Computed values

1. α-cristobalite SiO2(101) with 4.9 single silanols per nm², band of the Si-O stretch of OH bonded to Si (mixed with the bend of OH bonded to Si; motion of the slab's own bonds; the higher in wavenumber of 2 such; 2 modes per cell) at the reacting site after the step O-H* + SiMe3(OMe) → O-SiMe2(OMe)* + CH4, 1.6 nm² cell: r2SCAN+rVV10 (remark: not checked against measurements; the product may have lower forms) IR band intensity per simulation cell (electric field along the surface normal) 24 km/mol